DFT results

* Ba2AgAuBi2 (space group P-6m2), -3% uniaxial strain along [0001]: r2SCAN energy relative to the unstrained structure 4.418 meV/atom, longitudinal stress in uniaxial tension (+) or compression (−) -1.373 GPa
* CsH2SbO4 (space group P21), -2.25% biaxial strain in the (001) plane, other dimensions held: revPBE energy relative to the unstrained structure 2.550 meV/atom, half-trace of the in-plane stress tensor (compression negative) -0.989 GPa
* Ag-Cu-Sn compound Ag11CuSn4 (space group Pmm2), +2.4% equibiaxial strain in (001), other strain components zero: PBE (remark: doubtful) energy relative to the unstrained structure 10.84 meV/atom
* PtNi3Ge2Si2 (space group Pm), uniaxial strain ∥ [001]: -3%: PET-OMat-S (machine-learned potential) energy relative to the unstrained structure 3.556 meV/atom, longitudinal stress in uniaxial tension (+) or compression (−) -2.882 GPa
* niobium chromium nitride (Nb3Cr2N5) (space group C2/m), under biaxial strain of +3.6% in the (100) plane: MACE-MPA-0 (machine-learned potential) energy relative to the unstrained structure 23.93 meV/atom, half-trace of the in-plane stress tensor (compression negative) 9.849 GPa
* cobalt iron boride (CoFeB) (space group Ima2), +1.6% equibiaxial strain in (001), other strain components zero: PBEsol (remark: doubtful) energy relative to the unstrained structure 8.032 meV/atom
* cubic perovskite lead metagermanate, uniaxial strain ∥ [001]: +2%: PBEsol+D3 energy relative to the unstrained structure 2.981 meV/atom, longitudinal stress in uniaxial tension (+) or compression (−) 4.344 GPa
* CaF2-type nickel disilicide, uniaxial strain ∥ [001]: -1.6%: PET-OMAD-S (machine-learned potential) energy relative to the unstrained structure 1.291 meV/atom, longitudinal stress in uniaxial tension (+) or compression (−) -2.016 GPa
* MnFe2Co (space group P2/m), -2% biaxial strain in the (001) plane: MEAM (force field) energy relative to the unstrained structure 9.444 meV/atom, half-trace of the in-plane stress tensor (compression negative) -6.635 GPa
* lithium gallium sulfide (LiGaS2) (space group P-3m1), under biaxial strain of +1.5% in the (0001) plane: PBEsol energy relative to the unstrained structure 3.939 meV/atom, half-trace of the in-plane stress tensor (compression negative) 2.651 GPa
* ZrSi3O8 (space group P3), ε = +1.6% along [0001], all other strain components zero: PBE energy relative to the unstrained structure 2.113 meV/atom, longitudinal stress in uniaxial tension (+) or compression (−) 2.405 GPa
* ordered In0.5Ga0.5S0.25Se0.75 (space group P3m1), ε = +1.5% along [1-100], all other strain components zero: r²SCAN+D4 energy relative to the unstrained structure 1.514 meV/atom, longitudinal stress in uniaxial tension (+) or compression (−) 1.214 GPa
* beta-PbO2 (space group P42/mnm), -1% uniaxial strain along [001]: PBE energy relative to the unstrained structure 0.701 meV/atom, longitudinal stress in uniaxial tension (+) or compression (−) -1.521 GPa
* WMoO6 (space group P4mm), +2% biaxial strain in the (001) plane, other dimensions held: PBEsol energy relative to the unstrained structure 15.96 meV/atom, half-trace of the in-plane stress tensor (compression negative) 9.170 GPa
* Mn-Co compound MnCo3 (space group P4/mmm), under biaxial strain of +1% in the (001) plane: MEAM (force field) energy relative to the unstrained structure 0.655 meV/atom, half-trace of the in-plane stress tensor (compression negative) 0.992 GPa
* cesium thallium trichloride (CsTlCl3) (space group Fm-3m), uniaxial strain ∥ [110]: +2%: PBEsol energy relative to the unstrained structure 0.279 meV/atom, longitudinal stress in uniaxial tension (+) or compression (−) 0.163 GPa